Computed values

With r²SCAN, we obtain for neutral interstitial H in orthorhombic Ca3Ag2Zn in #65 (24-atom cell, from the pure elements) a formation enthalpy of -0.39 eV. Calculations on a neutral missing S atom (site 3 of 3) in orthorhombic WMoS3Se in #44 (24-atom cell, from the pure elements) with r²SCAN-L (remark: doubtful: it includes the strain energy of another functional's geometry) yield a formation enthalpy of 3.08 eV.